| compound | case | method | remark | overall free-energy barrier ΔG‡ (25 °C, largest climb from the reactants or any earlier minimum) [kJ/mol] | log10 of the Eyring rate constant per bond (s⁻¹) at 25 °C and 1 M preassociated etchant |
|---|---|---|---|---|---|
| aqueous cleavage of the Si-O bond of SiF3-OSO2OH (a cluster model of SiO2 in sulfuric acid) by HF with H3O⁺ | 3 further explicit waters, etchant at 1 mol/L, its parts already together, associative path | LC-ωPBE-D3(BJ)/SMD//B3LYP-D4 | this method missed its lab check | 20.1 | 9.3 |